Simulation summary

| Compound | Symmetry | System | Theory | Formation energy [eV/atom] | lab value |
|---|---|---|---|---|---|
| LuVBi2 | I4mm | - | r2SCAN+rVV10 | -0.45 | - |
| wulfenite (PbMoO4) | I41/a | - | r2SCAN | -1.97 | formation enthalpy -1049 kJ/mol (tetragonal) |
| Cu2HfRuS5 | R3m | - | r2SCAN+rVV10 | -0.84 | - |
| BaLa3As3S | P4/mmm | - | r2SCAN | -1.94 | - |
| HfZr2N4 | I-42d | - | r2SCAN | -1.76 | - |
| Pt2CrTiO6 | C2/m | - | r2SCAN+U | -1.84 | - |
| Sr2CaAlWN5 | P-1 | - | r2SCAN | -1.23 | - |
| NbGe3 | Cmce | no spin | r2SCAN | 0.06 | - |
| MgNi4MnO7 | C2/m | - | HSE06 | -1.70 | - |
| Ti2Se5 | Cmcm | - | r2SCAN+rVV10 | -1.04 | - |
| CaBiFeO4 | P212121 | - | r2SCAN+U | -2.03 | - |
| Cs4LiMgFe2(CN)12 | R-3m | - | r2SCAN | -0.30 | - |
| In2MoO5 | Cc | - | r2SCAN | -1.85 | - |
| Ni3RuSb3 | P21 | - | PBEsol | -0.21 | - |
| CsTl3Cd6Te8 | P-3m1 | - | r2SCAN+rVV10 | -0.51 | - |
| V2AuGe | I-4m2 | - | r2SCAN | -0.07 | - |